{"formula": "trigonal SrBi2O6(11-20) surface", "sg": "#162", "case": "slab thickness = 11.1 Å", "xc": "r2SCAN", "electron affinity [eV]": 5.9}
{"formula": "monoclinic Sc3InN4(010) surface", "sg": "#12", "case": "slab thickness = 6.5 Å", "xc": "optB88-vdW", "electron affinity [eV]": 3.2}